rhombohedral barium titanate, vanadium-on-titanium substitution, 1-in-7 replacement | AM05 (remark: doubtful: it includes the strain energy of another functional's geometry) | substitutional energy 2.50 eV
ordered AgCl$_{0.5}$Br$_{0.5}$ (space group R$\bar{3}$m), lead-on-silver substitution, 1-in-14 replacement | PET-OMat-S (machine-learned potential) | substitutional energy -0.37 eV
ordered Al$_{0.25}$Ga$_{0.75}$N (space group P3m1), oxygen-on-nitrogen substitution (site 4 of 4), 1-in-16 replacement | r²SCAN+D3(BJ) | substitutional energy -0.29 eV
TiSiO$_{4}$ (titanium orthosilicate) (space group Cmmm), nitrogen-on-oxygen substitution (next to 1 Si and 2 Ti), 1-in-16 replacement | DFT-PBEsol | substitutional energy 4.85 eV
Ti$_{3}$NbAl$_{2}$C$_{2}$ (space group P3m1), chlorine-on-carbon substitution (next to 6 Ti), 1-in-8 replacement | PET-OMAD-S (machine-learned potential) | substitutional energy 1.04 eV
covellite CuS (space group P63/mmc), P substituting for S (5-fold site), 1 in 18 | DFT-PBEsol | substitutional energy 1.12 eV
Cd$_{2}$SbTaAs$_{4}$ (space group Pmm2), selenium-on-arsenic substitution (next to 2 Cd and 2 Sb), 1-in-16 replacement | PET-MAD-S 1.6 (machine-learned potential) | substitutional energy -0.81 eV
Fe$_{2}$CoNiB$_{4}$ (space group Pm), molybdenum-on-iron substitution (site 1 of 2), 1-in-8 replacement | DFT-PBE | substitutional energy 0.66 eV